Computed values

With r2SCAN, we obtain for Ge$_3$As$_4$ (space group I$\bar{4}$3d, No. 220) (+1.6% biaxial strain parallel to (001)) (remark: doubtful: differences from other cells or methods may come from unequal k-meshes, smearings or other settings) a softest optical mode frequency at q = 0 (negative if unstable) of 54.99 cm^-1.
Calculations on hydrophilite (CaCl$_2$) with PBEsol yield a softest optical mode frequency at q = 0 (negative if unstable) of 41.01 cm^-1.
With r2SCAN+D4, we obtain for GaN (space group P63/mmc) a softest optical mode frequency at q = 0 (negative if unstable) of -368.8 cm^-1, a one-third of the trace of the high-frequency dielectric tensor of 5.887 and a mean long-wavelength refractive index of 2.426. Experimentally, GaN (hexagonal, P63mc) has an electronic permittivity of 5.35 (298 K). Experimentally, GaN (wurtzite, P63mc) has a refractive index of 2.35 (at 1000 nm).
Calculations on ordered In$_{0.25}$Ga$_{0.75}$Te (space group P3m1, No. 156) (constrained to the InGa$_3$Se$_4$ lattice) with PBE+D3(BJ) yield a softest optical mode frequency at q = 0 (negative if unstable) of 29.67 cm^-1.
With MACE-MPA-0 (machine-learned potential), we obtain for CdZnAl4O8 (space group F-43m) a softest optical mode frequency at q = 0 (negative if unstable) of 152.2 cm^-1.
Calculations on HfZr2VO8 (space group I-42m) with PET-OMat-S (machine-learned potential) yield a softest optical mode frequency at q = 0 (negative if unstable) of 82.48 cm^-1.
With EAM (force field), we obtain for Ni (space group P6$_3$/mmc, No. 194) a softest optical mode frequency at q = 0 (negative if unstable) of 95.93 cm^-1.
Calculations on MgAl$_3$B$_8$ (space group Pmmm, No. 47) with r2SCAN yield a softest optical mode frequency at q = 0 (negative if unstable) of 221.6 cm^-1.
Calculations on hexagonal-diamond Ge (under biaxial strain of +2.4% in the (0001) plane, other dimensions fixed) with Tersoff (force field) yield a softest optical mode frequency at q = 0 (negative if unstable) of 106.5 cm^-1.
Calculations on BiSbO4 (space group Cmmm) (-1.6% biaxial strain in the (001) plane) with PBEsol yield a softest optical mode frequency at q = 0 (negative if unstable) of 18.39 cm^-1, a one-third of the trace of the high-frequency dielectric tensor of 6.424 and a mean long-wavelength refractive index of 2.534.
Calculations on YHf$_2$Zr (space group Pmm2, No. 25) (+2.4% axial strain in the [001] direction) with r2SCAN yield a softest optical mode frequency at q = 0 (negative if unstable) of 71.29 cm^-1.
Calculations on Sc$_2$O$_2$S (space group P6$_3$/mmc, No. 194) (+1.5% strain along [1$\bar{1}$00], no Poisson relaxation) with PBEsol yield a softest optical mode frequency at q = 0 (negative if unstable) of 95.37 cm^-1, a one-third of the trace of the high-frequency dielectric tensor of 6.449 and a mean long-wavelength refractive index of 2.539.
Calculations on a sheet of Sb$_2$SeTe$_2$ with r2SCAN yield a softest optical mode frequency at q = 0 (negative if unstable) of 44.73 cm^-1.
With SevenNet-l3i5 (machine-learned potential), we obtain for YNbO$_4$ (space group P2/c, No. 13) a softest optical mode frequency at q = 0 (negative if unstable) of 123.0 cm^-1.
Calculations on RuTe$_2$ (space group Pa$\bar{3}$, No. 205) with AM05 yield a softest optical mode frequency at q = 0 (negative if unstable) of 100.1 cm^-1.
Calculations on fluorite-type PtAl2 (space group Fm-3m) (on the lattice of PtGa2) with PET-OMAD-S (machine-learned potential) yield a softest optical mode frequency at q = 0 (negative if unstable) of 234.8 cm^-1.
Calculations on Mg$_6$FeNiO$_8$ (space group Fm$\bar{3}$m, No. 225) with SevenNet-l3i5 (machine-learned potential) (remark: not the ground state) yield a softest optical mode frequency at q = 0 (negative if unstable) of -118.9 cm^-1.
With PET-OMat-S (machine-learned potential), we obtain for Rb$_4$Au$_6$S$_5$ (space group P31m, No. 157) a softest optical mode frequency at q = 0 (negative if unstable) of 22.01 cm^-1.
Calculations on ScGaN2 (space group P4/mmm) (on the lattice of ScAlN2) with PET-OMAD-S (machine-learned potential) yield a softest optical mode frequency at q = 0 (negative if unstable) of 168.1 cm^-1.
Calculations on ScLuTa$_2$O$_8$ (space group P2, No. 3) with MACE-MPA-0 (machine-learned potential) yield a softest optical mode frequency at q = 0 (negative if unstable) of 94.53 cm^-1.
Calculations on Ta$_3$Hf$_4$VSi$_8$ (space group Pmm2, No. 25) with PET-OMat-S (machine-learned potential) yield a softest optical mode frequency at q = 0 (negative if unstable) of -58.84 cm^-1.
With SevenNet-l3i5 (machine-learned potential), we obtain for Al2NP (space group P3m1) a softest optical mode frequency at q = 0 (negative if unstable) of 143.3 cm^-1.
With PET-OMat-S (machine-learned potential), we obtain for Zn$_2$SnGeN$_4$ (space group Pc, No. 7) a softest optical mode frequency at q = 0 (negative if unstable) of 106.2 cm^-1.
With PET-MAD-S 1.6+D3(BJ) (machine-learned potential), we obtain for AgGaSTe (space group R3m, No. 160) a softest optical mode frequency at q = 0 (negative if unstable) of 40.59 cm^-1.